transition-state theory on r2SCAN+rVV10 gives the reaction Hf(MeCp)2Me2 → C14H19Hf* + H* (by C-H scission; Hf(MeCp)2Me2 = dimethylbis(methylcyclopentadienyl)hafnium) at a full inhibitor layer of acetic acid (bound by AcOH → C2H3O2* + ½ H2; 7.4 per nm²) on clean (110) surface of tungsten (at a gas pressure of 10 Pa, in a 1.48 nm² simulation cell) (remark: not checked against measurements; from a constrained structure, not a true saddle; the inhibitors move aside, over an unknown barrier; with estimated vibrations) a Arrhenius activation energy of the reaction from the adsorbed state (250 °C) of 4.44 eV, a log10 of the prefactor of the reaction from the adsorbed state in s⁻¹ (250 °C) of 11.3, a log10 of the rate constant of the reaction from the adsorbed state in s⁻¹ (250 °C) of -31.4 and a log10 of the reaction probability per collision (250 °C) of -46.3.
transition-state theory on optB88-vdW//r2SCAN+rVV10 gives the reaction [C6H6N]* + WCl5 → Cl* + [C6H6N]WCl4 at a full inhibitor layer of aniline (bound by aniline → C6H6N* + ½ H2; 4.5 per nm²) on clean (100)-oriented TiN surface (at a gas pressure of 10 Pa, in a 1.78 nm² simulation cell) (remark: not checked against measurements; from a constrained structure, not a true saddle; its electronic state is in doubt; the adsorbed precursor is ionized, so this holds only at about one per cell; the top may be a constrained point on the way into the layer; with estimated vibrations) a Arrhenius activation energy of the reaction from the adsorbed state (400 °C) of 1.98 eV and a log10 of the rate constant of the reaction from the adsorbed state in s⁻¹ (400 °C) of -3.8.
transition-state theory on rev-vdW-DF2//r2SCAN+rVV10 predicts that the reaction Cl* + Hf(NEtMe)4 → NEtMe* + HfCl(NEtMe)3 (Hf(NEtMe)4 = tetrakis(ethylmethylamido)hafnium) on chlorinated monoclinic HfO2(-111) slab with a terminal Cl density of 2.3 nm⁻² and a bridging Cl density of 6.9 nm⁻² (at a gas pressure of 10 Pa, in a 1.31 nm² simulation cell) (remark: this method missed its lab check on sticking probabilities; includes the strain of a crowded layer) has a Arrhenius activation energy of the reaction from the adsorbed state (250 °C) of 1.61 eV, a log10 of the rate constant of the reaction from the adsorbed state in s⁻¹ (250 °C) of -5.9, a log10 of the reverse rate constant in s⁻¹ (250 °C) of -4.5 and a log10 of the reaction probability per collision (250 °C) of -19.2.
transition-state theory on r2SCAN+rVV10 gives the reaction O-H* + Co(iPr-amd)2 → O-Co(iPr-amd)* + HiPr-amd (Co(iPr-amd)2 = bis(N,N'-diisopropylacetamidinato)cobalt) at a full inhibitor layer of (dimethylamino)trimethylsilane (bound by SiMe3(NMe2) + H* → SiC3H9* + C2H7N; 0.7 per nm²) on methylated amorphous SiO2 (a model of SiOCH), with 2.8 Si-CH3 and 1.4 OH per nm² (1.45 nm² cell, gas at 10 Pa) (remark: not checked against measurements; from a constrained structure, not a true saddle; one patch of a glass that a learned potential made; the slab may have a lower form; with estimated vibrations) a Arrhenius activation energy of the reaction from the adsorbed state (250 °C) of 0.33 eV, a log10 of the prefactor of the reaction from the adsorbed state in s⁻¹ (250 °C) of 11.5, a log10 of the rate constant of the reaction from the adsorbed state in s⁻¹ (250 °C) of 8.3 and a log10 of the reaction probability per collision (250 °C) of -6.1.
transition-state theory on HSE06-D3(BJ)//r2SCAN+rVV10 predicts that the reaction Ru(EtCp)* + H2 → RuH* + EtCpH on amorphous Ta2O5 with adsorbed O-Ru(EtCp)* (OH density 4.7 per nm²) from the reaction of Ru(EtCp)(NC4H4) with O-H* that releases pyrrole (C4H4NH) (at a gas pressure of 10 Pa, in a 1.27 nm² simulation cell) (remark: not checked against measurements; a lower path may exist; one patch of a glass that a learned potential made; the slab has a lower form) has a Arrhenius activation energy of the reaction from the adsorbed state (250 °C) of 1.48 eV, a log10 of the rate constant of the reaction from the adsorbed state in s⁻¹ (250 °C) of -1.7, a log10 of the reverse rate constant in s⁻¹ (250 °C) of 4.1 and a log10 of the forward rate per site in s⁻¹, ignoring the reverse reaction (250 °C) of -9.2.
transition-state theory on HSE06-D3(BJ)//r2SCAN+rVV10 predicts that the reaction O-H* + MoO2Cl2 → O-MoO2Cl* + HCl at a full inhibitor layer of acetic acid (bound by AcOH + OH* → C2H3O2* + H2O; 4.1 per nm²), less one molecule per cell, on Mo native oxide, modeled as a-MoO3 with 4.1 OH/nm² (at a gas pressure of 10 Pa, in a 1.46 nm² simulation cell) (remark: not checked against measurements; a structure isn't fully relaxed; from a constrained structure, not a true saddle; one patch of a glass that a learned potential made; the reference layer relaxed to a lower form; with estimated vibrations) has a Arrhenius activation energy of the reaction from the adsorbed state (400 °C) of 0.32 eV, a log10 of the rate constant of the reaction from the adsorbed state in s⁻¹ (400 °C) of 10.8 and a log10 of the reaction probability per collision (400 °C) of -2.5.
transition-state theory on rev-vdW-DF2//r2SCAN+rVV10 predicts that the reaction Ge-H* + RuO4 → Ge-(RuO4·H)* on Ge(100)-(2×1), with one H on each dimer atom (1.28 nm² cell, gas at 10 Pa) (remark: this method missed its lab check on sticking probabilities; a lower path may exist; an electron probably moves on adsorption; the path was followed in a higher electronic state) has a Arrhenius activation energy of the reaction from the adsorbed state (250 °C) of 0.10 eV and a log10 of the rate constant of the reaction from the adsorbed state in s⁻¹ (250 °C) of 11.6.
transition-state theory on ωB97M-V//r2SCAN+rVV10 predicts that the reaction Ru(dmbd)(CO)3 → Ru(dmbd)(CO)2* + CO (Ru(dmbd)(CO)3 = tricarbonyl(2,3-dimethylbutadiene)ruthenium) on β-Si3N4(0001) surface terminated with 6.0 Si-H and 6.0 NH groups per nm² (at a gas pressure of 10 Pa, in a 1.50 nm² simulation cell) (remark: r2SCAN+rVV10 missed its lab check on sticking probabilities) has a Arrhenius activation energy of the reaction from the adsorbed state (250 °C) of 2.26 eV, a log10 of the rate constant of the reaction from the adsorbed state in s⁻¹ (250 °C) of -7.5, a log10 of the reverse rate constant in s⁻¹ (250 °C) of 6.9 and a log10 of the reaction probability per collision (250 °C) of -19.9.
transition-state theory on rev-vdW-DF2//r2SCAN+rVV10 gives the reaction MoCl5 → MoCl4* + Cl* on clean (10-10) surface of ruthenium (at a gas pressure of 10 Pa, in a 0.92 nm² simulation cell) (remark: this method missed its lab check on sticking probabilities; its electronic state is in doubt; r2SCAN+rVV10's magnetism here may be an artefact) a Arrhenius activation energy of the reaction from the adsorbed state (250 °C) of 0.23 eV, a log10 of the rate constant of the reaction from the adsorbed state in s⁻¹ (250 °C) of 10.7 and a log10 of the reaction probability per collision (250 °C) of 0.0.
transition-state theory on rev-vdW-DF2//r2SCAN+rVV10 predicts that the reaction AlH3(NMe3) → AlH3* + NMe3* (AlH3(NMe3) = trihydrido(trimethylamine)aluminium) at a full inhibitor layer of butanethiol (bound by BuSH → C4H9S* + ½ H2; 6.1 per nm²) on clean (111) surface of copper (at a gas pressure of 10 Pa, in a 1.48 nm² simulation cell) (remark: not checked against measurements; a higher saddle may lie on the way; an unconfirmed saddle; includes a rearrangement of the surface; other bonds change too; the inhibitors move aside, over an unknown barrier; with estimated vibrations) has a Arrhenius activation energy of the reaction from the adsorbed state (250 °C) of 2.39 eV, a log10 of the rate constant of the reaction from the adsorbed state in s⁻¹ (250 °C) of -10.7, a log10 of the reverse rate constant in s⁻¹ (250 °C) of -11.0 and a log10 of the reaction probability per collision (250 °C) of -25.7.
transition-state theory on r2SCAN+rVV10 predicts that the reaction O-H* + Hf(NMe2)4 → O-Hf(NMe2)3* + HNMe2 (Hf(NMe2)4 = tetrakis(dimethylamido)hafnium) at a full inhibitor layer of acetylacetone (enol) (bound by Hacac + OH* → C5H7O2* + H2O; 2.5 per nm²) on non-crystalline RuO2 skin on Ru(0001) carrying 3.8 OH groups per nm² (native oxide of ruthenium, modelled) (at a gas pressure of 10 Pa, in a 1.57 nm² simulation cell) (remark: not checked against measurements; an upper limit; its electronic state is in doubt; one patch of a glass that a learned potential made; with estimated vibrations) has a Arrhenius activation energy of the reaction from the adsorbed state (250 °C) of 0.34 eV, a log10 of the prefactor of the reaction from the adsorbed state in s⁻¹ (250 °C) of 13.1, a log10 of the rate constant of the reaction from the adsorbed state in s⁻¹ (250 °C) of 9.8, a log10 of the reverse rate constant in s⁻¹ (250 °C) of 11.5 and a log10 of the reaction probability per collision (250 °C) of 0.0.
transition-state theory on r2SCAN+rVV10 predicts that the reaction Si-H* + MoO2Cl2 → Si-MoO2Cl* + HCl (with one of its O inserted into a bond of the surface) on Si(100)-2×1:H, with a single H on every dimer atom (at a gas pressure of 10 Pa, in a 1.18 nm² simulation cell) (remark: this method missed its lab check on sticking probabilities; a lower, reacted state exists; a spin crossing wasn't calculated; a structure isn't fully relaxed; other bonds change too; the saddle may be that of another motion; with estimated vibrations) has a Arrhenius activation energy of the reaction from the adsorbed state (250 °C) of 1.08 eV, a log10 of the prefactor of the reaction from the adsorbed state in s⁻¹ (250 °C) of 12.9, a log10 of the rate constant of the reaction from the adsorbed state in s⁻¹ (250 °C) of 2.5, a log10 of the reverse rate constant in s⁻¹ (250 °C) of 8.0 and a log10 of the reaction probability per collision (250 °C) of -10.8.
transition-state theory on rev-vdW-DF2//r2SCAN+rVV10 predicts that the reaction Ru(acac)2(CO)2 → C12H13O6Ru* + H* (by C-H scission; Ru(acac)2(CO)2 = bis(acetylacetonato)dicarbonylruthenium) on clean (111) surface of platinum (at a gas pressure of 10 Pa, in a 1.67 nm² simulation cell) (remark: this method missed its lab check on sticking probabilities; the adsorbed molecule has a nearly broken bond) has a Arrhenius activation energy of the reaction from the adsorbed state (250 °C) of 0.72 eV and a log10 of the rate constant of the reaction from the adsorbed state in s⁻¹ (250 °C) of 5.7.
transition-state theory on r2SCAN+rVV10 predicts that the reaction Ru(EtCp)2 → Ru(EtCp)* + EtCp* (Ru(EtCp)2 = bis(ethylcyclopentadienyl)ruthenium) at a full inhibitor layer of butylphosphonic acid (bound by BuPO3H2 → PC4H10O3* + ½ H2; 5.4 per nm²) on clean (0001) surface of cobalt (at a gas pressure of 10 Pa, in a 1.47 nm² simulation cell) (remark: not checked against measurements; a surface atom is drawn up, over an unknown barrier; from a constrained structure, not a true saddle; the top may be a constrained point on the way into the layer; with estimated vibrations) has a Arrhenius activation energy of the reaction from the adsorbed state (250 °C) of 4.66 eV, a log10 of the prefactor of the reaction from the adsorbed state in s⁻¹ (250 °C) of 13.1, a log10 of the rate constant of the reaction from the adsorbed state in s⁻¹ (250 °C) of -31.8 and a log10 of the reaction probability per collision (250 °C) of -46.5.
transition-state theory on optB88-vdW//r2SCAN+rVV10 gives the reaction O-H* + MoCl5 → O-MoCl4* + HCl at a full inhibitor layer of ethanol (bound by EtOH + OH* → C2H5O* + H2O; 3.4 per nm²) on amorphous WO3 with 4.1 OH per nm² (a model of tungsten's native oxide) (1.46 nm² cell, gas at 10 Pa) (remark: not checked against measurements; a surface atom is drawn up, over an unknown barrier; from a constrained structure, not a true saddle; one patch of a glass that a learned potential made; the products lie above the transition state; with estimated vibrations) a Arrhenius activation energy of the reaction from the adsorbed state (400 °C) of 0.44 eV, a log10 of the rate constant of the reaction from the adsorbed state in s⁻¹ (400 °C) of 9.9 and a log10 of the reaction probability per collision (400 °C) of -0.4.
transition-state theory on HSE06-D3(BJ)//r2SCAN+rVV10 predicts that the reaction C2H5O* + H2O → EtOH + OH* at a full inhibitor layer of ethanol (bound by EtOH + OH* → C2H5O* + H2O; 4.5 per nm²) on hydroxylated monoclinic ZrO2(-111), with 4.5 bridging OH per nm² (1.33 nm² cell, gas at 10 Pa) (remark: r2SCAN+rVV10 missed its lab check on layers' densities and losses; a lower path may exist) has a Arrhenius activation energy of the reaction from the adsorbed state (250 °C) of 0.78 eV, a log10 of the rate constant of the reaction from the adsorbed state in s⁻¹ (250 °C) of 5.4, a log10 of the reverse rate constant in s⁻¹ (250 °C) of 12.9 and a log10 of the reaction probability per collision (250 °C) of -2.3.
transition-state theory on HSE06-D3(BJ)//r2SCAN+rVV10 predicts that the reaction Hf(OtBu)4 → Hf(OtBu)3* + OtBu* (Hf(OtBu)4 = tetrakis(tert-butoxo)hafnium) on amorphous Al2O3 with 7.2 F per nm² (2.22 nm² cell, gas at 10 Pa) (remark: r2SCAN+rVV10 missed its lab check on sticking probabilities; a higher saddle may lie on the way; an unconfirmed saddle; includes a rearrangement of the surface; one patch of a glass that a learned potential made; the slab has a lower form; with estimated vibrations) has a Arrhenius activation energy of the reaction from the adsorbed state (250 °C) of 0.27 eV and a log10 of the rate constant of the reaction from the adsorbed state in s⁻¹ (250 °C) of 12.1.
transition-state theory on r2SCAN+rVV10 predicts that the reaction Mo(CO)6 → Mo(CO)5* + CO* at a full inhibitor layer of octylphosphonic acid (bound by OctPO3H2 → PC8H18O3* + ½ H2; 5.9 per nm²), less one molecule per cell, on clean (110) surface of molybdenum (at a gas pressure of 10 Pa, in a 1.54 nm² simulation cell) (remark: not checked against measurements; from a constrained structure, not a true saddle; other bonds change too; the inhibitors move aside, over an unknown barrier; the reference layer relaxed to a lower form; the top may be a constrained point on the way into the layer; with estimated vibrations) has a Arrhenius activation energy of the reaction from the adsorbed state (250 °C) of 3.71 eV, a log10 of the prefactor of the reaction from the adsorbed state in s⁻¹ (250 °C) of 9.0, a log10 of the rate constant of the reaction from the adsorbed state in s⁻¹ (250 °C) of -26.8 and a log10 of the reaction probability per collision (250 °C) of -38.7.
transition-state theory on rev-vdW-DF2//r2SCAN+rVV10 gives the reaction pyridine → C5H4N* + H* (by C-H scission, on the surface's metal atoms) on clean c-TaN(100), distorted (at a gas pressure of 10 Pa, in a 1.54 nm² simulation cell) (remark: this method missed its lab check on sticking probabilities; a structure isn't fully relaxed; its electronic state is in doubt; the ideal slab's distortion is peculiar to this cell) a Arrhenius activation energy of the reaction from the adsorbed state (250 °C) of 1.20 eV, a log10 of the rate constant of the reaction from the adsorbed state in s⁻¹ (250 °C) of 2.6, a log10 of the reverse rate constant in s⁻¹ (250 °C) of 0.2 and a log10 of the reaction probability per collision (250 °C) of 0.0.
transition-state theory on r2SCAN+rVV10 gives the reaction Ru(C5H5)(C5H4)* + H2 → RuH(C5H4)* + CpH on wurtzite CoO(0001) with 5.7 bridging OH per nm² (a model of cobalt's native oxide), carrying the product of RuCp2 → C10H9Ru* + H* (by C-H scission, and then H2O leaves to the gas, taking the surface's OH with it) (at a gas pressure of 10 Pa, in a 1.40 nm² simulation cell) (remark: not checked against measurements; the precursor's own reaction is doubtful) a Arrhenius activation energy of the reaction from the adsorbed state (250 °C) of 1.89 eV, a log10 of the prefactor of the reaction from the adsorbed state in s⁻¹ (250 °C) of 11.3, a log10 of the rate constant of the reaction from the adsorbed state in s⁻¹ (250 °C) of -6.9, a log10 of the reverse rate constant in s⁻¹ (250 °C) of 12.9, a Arrhenius activation energy of desorption of the gaseous product (250 °C) of 0.95 eV and a log10 of the prefactor of desorption of the gaseous product in s⁻¹ (250 °C) of 17.8.
transition-state theory on HSE06-D3(BJ)//r2SCAN+rVV10 predicts that the reaction Ru(dmpd)* + H2 → RuH* + Hdmpd on Cu2O(100) with 5.6 bridging OH per nm² (a model of copper's native oxide), carrying the product of O-H* + Ru(dmpd)2 → O-Ru(dmpd)* + Hdmpd (at a gas pressure of 10 Pa, in a 1.43 nm² simulation cell) (remark: not checked against measurements; a bond of the adsorbed molecule is much longer than in the gas; a spin crossing wasn't calculated; the precursor's own reaction is doubtful; the reference surface relaxed to a lower form) has a Arrhenius activation energy of the reaction from the adsorbed state (250 °C) of 0.21 eV, a log10 of the rate constant of the reaction from the adsorbed state in s⁻¹ (250 °C) of 11.3 and a log10 of the forward rate per site in s⁻¹, ignoring the reverse reaction (250 °C) of 1.1.